Calculated properties

Compound; Space group; Case; Method; Result
In2B3N5; Fmm2; at 1.5 GPa; rev-vdW-DF2; "longest distance from In to its first shell of neighbours 2.061 Å; change in volume -3.170 %"
In2GaAl2P5; Cm; +1.5% biaxial strain in the (100) plane; PBEsol; "longest distance from In to its first shell of neighbours 2.565 Å; strain normal to the (100) plane -1.039 %"
Cu2In2S3Se; C2; +0.5% uniaxial strain along [010]; PBEsol; "longest distance from In to its first shell of neighbours 2.590 Å; mean transverse strain -0.201 %"
Nb2CoInS2; Pm; +3% biaxial strain in the (001) plane; PBE; longest distance from In to its first shell of neighbours 2.986 Å
In2NP; Pmc21; -2% uniaxial strain along [100]; PBEsol; "longest distance from In to its first shell of neighbours 2.205 Å; mean transverse strain 0.581 %"
In3Al2As5; Cm; -0.75% biaxial strain in the (001) plane; r2SCAN; "longest distance from In to its first shell of neighbours 2.651 Å; strain normal to the (001) plane 0.649 %"
InGaTe2; I222; -; PBE; longest distance from In to its first shell of neighbours 3.583 Å
YSc2InN4; Pmm2; -2% biaxial strain in the (001) plane; r2SCAN; "longest distance from In to its first shell of neighbours 2.425 Å; strain normal to the (001) plane 1.167 %"